Computed values

At the r2SCAN+SOC level, YSb₂O₄Cl in No. 123 shows a m_e* of 0.27 m_e. According to PET-OMat-S (machine-learned potential), Ti₄CrN₄ (titanium chromium nitride) in No. 87 has an average volume per atom of 10.3 A^3/atom. According to MS-B86bl, the Ir-Hg-Ga compound Ir₂HgGa in No. 225 (remark: doubtful) has an optical reflectivity at a wavelength of 589 nm of 49.69 %, an index of refraction at 589 nm of 3.017 and an extinction coefficient at 589 nm of 2.802. According to LDA, PbNi₂Cl₆ (lead nickel chloride) in No. 162 has a magnetic moment per atom of 0.44 μ_B/atom. At the PBEsol level, ordered Ta₀.₂₅Nb₀.₇₅Fe₂ in No. 160 (ferromagnetic) shows a density of states N(E) averaged over approximately E_F ± 0.4 eV of 1.331 states/eV per atom, a spin polarization near the Fermi level of -5.56 % and a maximum site-projected spin moment of 1.064 μ_B. According to HSE06, Ga₂MgSiAs₄ in No. 5 has an average volume per atom of 23.1 A^3/atom. According to PET-OMAD-S (machine-learned potential), Zn₄Rh₈CdMgSi₂ in No. 139 has an average volume per atom of 13.4 A^3/atom. According to HSE06, the W-Mn compound W₅Mn₃ in No. 139 (remark: doubtful) has a softest optical mode frequency at q = 0 (negative if unstable) of 113.6 1/cm.